Calculated properties

GGA-PBE predicts that a (101̄0)-oriented surface of aluminium nitride (AlN) (10.8 Å slab) has an E_vac − E_CBM of 3.04 eV. Experiment gives AlN (P63mc) an electron affinity of 1.9 eV.
SCAN gives a two-dimensional crystal of ordered GaTe₀.₅Se₀.₅ (remark: doubtful) an E_vac − E_CBM of 3.95 eV.
RPBE predicts that a (112̄0)-oriented surface of yttrium monoaluminate (YAlO₃) (R3̄c) (10.6 Å slab) has an E_vac − E_CBM of 2.24 eV.
PBE0@PBE predicts that a (1 0 0)-oriented surface of zirconium oxide (ZrO₂) (P4₂/nmc) (9.1 Å slab) has an E_vac − E_CBM of 1.16 eV. Experimentally, ZrO2 (phase not stated) has an electron affinity of 2.4 eV.
GGA-PBEsol predicts that the (010) surface of InGa2P3 (Imm2) (5.9 Å film) has an E_vac − E_CBM of 5.20 eV.
GGA-PBE gives a (1 1 0)-oriented surface of B1 scandium mononitride (6.4 Å slab) an E_vac − E_CBM of 2.52 eV.
GGA-PBEsol gives a (0 1 0)-oriented surface of LaCN₂Cl (P2₁/m) (6.0 Å slab) an E_vac − E_CBM of 2.81 eV.
SCAN gives a (112̄0)-oriented surface of wurtzite beryllia (P6₃mc) (10.8 Å slab) an E_vac − E_CBM of 0.92 eV. As measured, BeO (P63mc) has an electron affinity of 1.5 eV.
PBE+D3(BJ) gives a two-dimensional crystal of romarchite (stannous oxide) (4 monolayers) an E_vac − E_CBM of 3.92 eV. Measurements on SnO (P4/nmm) find an electron affinity of 3.8 eV (printed film about 4 nm thick, UPS).
TPSS predicts that a (1 0 0)-oriented surface of ordered InP₀.₆As₀.₄ (I4̄m2) (8.6 Å slab) has an E_vac − E_CBM of 3.97 eV.
GGA-PBE predicts that a two-dimensional crystal of 2H-tungsten telluride (2 monolayers) has an E_vac − E_CBM of 3.59 eV.
r²SCAN gives a (0 0 1)-oriented surface of ordered Ge₀.₅Si₀.₅O₂ (P2₁/c) (4.7 Å slab) an E_vac − E_CBM of 3.77 eV.